DFT results

At the rev-vdW-DF2//r2SCAN+rVV10 level, HfCl$_{4}$/Si(100)-(2×1)-F (one F bonded to each dimer atom) (coverage 0.85 per nm², reacted: split into HfFCl3 (with F from the surface, on F) and Cl (on Si), 1 Hf-Cl bond opened) (remark: not checked against measurements; other products may be lower) shows a reactive adsorption energy from the gas (negative if exothermic) of -0.66 eV.

At the r2SCAN+rVV10 level, CF$_{2}$/α-cristobalite SiO$_{2}$(101), single-silanol density 4.9 nm⁻² (coverage 0.61 per nm², reacted: CHOF2 (with OH from the surface, on Si)) (remark: this method missed its lab check; other products may be lower) shows a reactive adsorption energy from the gas (negative if exothermic) of -1.65 eV.

According to rev-vdW-DF2//r2SCAN+rVV10, ZrCp(NMe2)3 adsorbed on bare α-Al2O3(0001) (coverage 0.73 per nm², reacted: split into ZrC6H18N3 (on Al and O) and C5H5 (on Al), 5 Zr-C bonds opened) (remark: not checked against measurements; other products may be lower) has a reactive adsorption energy from the gas (negative if exothermic) of -5.05 eV.

According to rev-vdW-DF2//r2SCAN+rVV10, H$_{2}$O$_{2}$ adsorbed at the bare (-111) face of monoclinic HfO$_{2}$ (coverage 0.76 per nm², reacted: split into O2H (on Hf) and H (on O), 1 O-H bond opened) (remark: other products may be lower) has a reactive adsorption energy from the gas (negative if exothermic) of -1.99 eV.